Computed values

tetragonal HfPd2In (space group P4/mmm), uniaxially strained by -0.75% along [100] by PET-OMat-S (machine-learned potential) -> lowest zone-center optical phonon frequency (negative if imaginary) 79.27 cm-1
tetragonal Ru2Co2Ag (space group I4mm) by DFT-PBEsol -> lowest zone-center optical phonon frequency (negative if imaginary) 95.46 cm-1
orthorhombic ordered Ga0.4Al0.6As0.8Sb0.2 (space group Imm2) by DFT-PBEsol -> lowest zone-center optical phonon frequency (negative if imaginary) 48.01 cm-1
orthorhombic CO2 (space group Pbcn), ε_biax = -2.25% in the (100) plane by rVV10 -> lowest zone-center optical phonon frequency (negative if imaginary) -26.24 cm-1
hexagonal Au6InSn (space group P-6m2) by PET-OMAD-S (machine-learned potential) -> lowest zone-center optical phonon frequency (negative if imaginary) 28.54 cm-1
monoclinic In5NPSb3 (space group Cm) by SevenNet-l3i5 (machine-learned potential) -> lowest zone-center optical phonon frequency (negative if imaginary) 32.52 cm-1
hexagonal YZnIn (space group P-6m2) by PET-MAD-S 1.6 (machine-learned potential) -> lowest zone-center optical phonon frequency (negative if imaginary) 60.02 cm-1
monoclinic C10H4Cl4N2O2 (space group C2/c), under an applied pressure of 1.5 GPa by rVV10 -> lowest zone-center optical phonon frequency (negative if imaginary) 26.18 cm-1